With SCAN+rVV10, we obtain for CuGePS (space group R3m) a density of states within about 0.4 eV of the Fermi energy of 0.090 states/eV per atom.
With DFT-r2SCAN, we obtain for a neutral niobium vacancy (V_Nb) (site 1 of 5) in orthorhombic Nb12PtSn3 (space group Pmmm, #47) (calculated in a cell of 32 atoms) a density of states within about 0.4 eV of the Fermi energy of 0.898 states/eV per atom.